MoTaW2 (space group P4/mmm), at the lattice parameters of TiTaW2 / PBEsol / ρ(300 K) 4 μΩ·cm
zinc-blende BeSe, at 8 GPa / PBEsol / isotropic shear modulus μ (Hill approximation) 59.16 GPa / isotropic Young's modulus in the Voigt–Reuss–Hill (VRH) scheme 150.5 GPa / second-order elastic constant C11 163.9 GPa / second-order elastic constant C12 82.88 GPa / second-order elastic constant C44 76.26 GPa